Computed values

With MACE-MPA-0 (machine-learned potential), we obtain for Al6Ni3Cu (No. 38) (remark: doubtful: the cell and its end members may not have kept one structure) an energy relative to the composition-weighted average of Ni2Al3 and Cu2Al3 in their I4/mmm forms of 13.04 meV atom⁻¹.

With HISS, we obtain for Al6NiCu3 (No. 38) (remark: doubtful: the cell and its end members may not have kept one structure) an energy relative to the composition-weighted average of Ni2Al3 and Cu2Al3 in their I4/mmm forms of 26.38 meV atom⁻¹.